{"compound": "V8W", "space_group": "I4/mmm, no. 139", "system": "niobium incorporated on the vanadium sublattice (14-fold site), on 1 of 24 sublattice sites", "method": "DFT (r2SCAN)", "unit-cell edge length a [Å]": 9.049, "cell parameter along the c axis [Å]": 3.017, "average distance from the dopant site to its 14 nearest neighbors [Å]": 2.830, "ΔV/V (per-atom volumes) [%]": 1.305}
{"compound": "LaTaO4", "space_group": "P2/c", "method": "MS1", "E_f [eV per atom]": -3.36}
{"compound": "Fe4NiAl3", "space_group": "Cmmm, no. 65", "method": "PET-OMat-S (machine-learned potential)", "V/N [Å3/atom]": 11.6}
{"compound": "CrSb3Se8", "space_group": "R-3m, no. 166", "method": "r²SCAN+rVV10", "E_f [eV per atom]": -0.34}
{"compound": "KTlCl2", "space_group": "R3m, no. 160", "system": "(11-20) face, 10.8-Å-thick slab", "method": "DFT (LDA)", "remark": "doubtful: it includes the strain energy of another functional's geometry", "E_surf [J m-2]": 0.22}
{"compound": "BiSb2GaTe6", "space_group": "Cm", "system": "sheet, 3 layers", "method": "rVV10", "remark": "doubtful", "E_vac − E_CBM [eV]": 4.68}
{"compound": "TiVCoAl", "system": "(110) thin film, roughly 8 Å in thickness, outermost Al sites occupied by Zn", "method": "DFT-PBEsol", "net magnetic moment μ [Bohr magnetons per atom]": 0.38}
{"compound": "Fe6Co2Pd3Ni", "space_group": "P4mm, no. 99", "method": "DFT-PBEsol", "B0 [GPa]": 200}
{"compound": "Sr4Ag4TeS3Br4", "space_group": "I4mm, no. 107", "method": "BEEF-vdW", "remark": "doubtful: it includes the strain energy of another functional's geometry", "E_f [eV per atom]": -1.27}
{"compound": "Ni2AuSn4", "space_group": "R-3m", "system": "Pd substituting for Au, 1 in 4", "method": "optB88-vdW", "DOS near EF (about ±0.4 eV) [states/eV per atom]": 0.376}
{"compound": "ZrGa2Al3", "space_group": "C2/c, no. 15", "system": "(001) face, 11.7-Å-thick slab", "method": "hybrid DFT (HSE06)", "DOS near EF (about ±0.2 eV) [states/eV per atom]": 0.266}
{"compound": "BaCu2O2", "space_group": "I41/amd", "system": "Zn substituting for Cu, 1 in 12", "method": "LDA+U", "remark": "doubtful: the moment doesn't fit the electron count, so bands are partly filled on this k-mesh", "computed largest energy gap near the Fermi level [eV]": 1.572, "computed energy separation between the highest filled and lowest empty states [eV]": 0.000}
{"compound": "ordered Sn0.375Ge0.625Se", "space_group": "Cm, no. 8", "method": "evGW0@PBEsol", "computed E_gap [eV]": 1.15}
{"compound": "PdAu2Sn6", "space_group": "C2/m, no. 12", "system": "(100) face, 5.0-Å-thick slab", "method": "hybrid DFT (HSE06)", "WF [eV]": 4.44}
{"compound": "Na9TaV2Te12", "space_group": "P3m1", "method": "DFT-PBEsol", "E_f [eV per atom]": -0.54}
{"compound": "zinc monoxide", "space_group": "P3m1, no. 156", "system": "silver incorporated on the zinc sublattice (site 6 of 6), Ag doping level: 16.7%", "method": "DFT (r2SCAN)", "unit-cell edge length a [Å]": 3.235, "cell parameter along the c axis [Å]": 16.34, "average distance from the dopant site to its 4 nearest neighbors [Å]": 2.194, "ΔV/V (per-atom volumes) [%]": 4.517}